PBE gives Ti₂CN in P4/mmm, no. 123 (remark: doubtful: it includes the strain energy of another functional's geometry) an alloy formation enthalpy from the Fm3̄m parent compounds TiN and TiC of -35.77 meV/atom.